First-principles data

Crystal & Space group & Case & Theory & Remark & Result \\
\hline
CF$_{4}$ on the bare p(2×2)-reconstructed Si(100) surface with buckled dimers & - & coverage 0.85 per nm², intact & RPBE-D3//r²SCAN+rVV10 & the same calculation in r2SCAN+rVV10 missed its lab check & binding energy to the surface (negative if bound) -0.12 eV \\
CCNH on Ni/Si-terminated NiSi(111) & - & - & rev-vdW-DF2 & - & N–H bond length in the adsorbate 1.03 Å \\
α-Ti & P63/mmc & - & r²SCAN with spin–orbit coupling & not checked against measurements; the lattice has imaginary phonons at 295 K in one or more functionals & ballistic-limit conductance per cross-sectional area, current crossing the (0001) plane 0.681 ×10¹⁵ S/m²; ballistic-limit conductance per cross-sectional area, current crossing the (10$\bar{1}$0) plane 0.593 ×10¹⁵ S/m²; ballistic-limit conductance per cross-sectional area, current crossing the (11$\bar{2}$0) plane 0.609 ×10¹⁵ S/m²; ballistic-limit conductance per cross-sectional area, current crossing the (10$\bar{1}$1) plane 0.618 ×10¹⁵ S/m²; mean ballistic G/A, averaged over all planes 0.629 ×10¹⁵ S/m² \\
gas-phase dissociative ionization e⁻ + GaMe2(OiPr) → GaMe(OiPr)⁺ + CH3 + 2 e⁻ & - & - & PBE0-D3(BJ)//ωB97X-D3(BJ) & not checked against measurements & 0 K thermochemical threshold energy 9.42 eV \\